Computed values

crystal	space group	system	functional	remark	density of states within about 0.2 eV of the Fermi level [states/eV per atom]
La2Pd2Ge(100) surface	P4/mbm	11.3 Å thick	vdW-DF3-opt1	doubtful	0.566